DFT results

In2Co21B6 (Fm-3m) by r2SCAN => ΔHf -0.1 eV per atom
Zr3Rb2Te6 (C2/m) by r2SCAN+rVV10 => ΔHf -1.2 eV per atom
PdAu7 (Fm-3m) by r2SCAN => ΔHf 0.0 eV per atom
CrPtSbO6 (P42nm) by r2SCAN+U => ΔHf -1.6 eV per atom
Au4Pd2La (I4/mmm) by r2SCAN => ΔHf -0.6 eV per atom
LaFe3Al2 (Cmmm) by r2SCAN => ΔHf -0.2 eV per atom
SrBaSb3 (Pnna) by r2SCAN+rVV10 => ΔHf -1.0 eV per atom
Zr2ScSb (P42/mmc) by r2SCAN => ΔHf -0.5 eV per atom
BeAg2SiS4 (Pc) by r2SCAN => ΔHf -0.7 eV per atom
rutile HfO2 by r2SCAN => ΔHf -3.8 eV per atom [expt.: HfO2 (monoclinic, P21/c): formation enthalpy -1144.7 kJ/mol (298 K)]
L10 NiPt (P4/mmm), no spin by r2SCAN => ΔHf -0.1 eV per atom [expt.: Pt0.5Ni0.5 (alloy, Fm-3m): formation enthalpy -9.264 kJ/mol, or -0.09601 eV/atom (298 K, solid solution, from solid Pt and Ni)]
α-MoO3 (Pnma) by r2SCAN+D4 => ΔHf -2.1 eV per atom [expt.: formation enthalpy -745 kJ/mol (orthorhombic, 298 K)]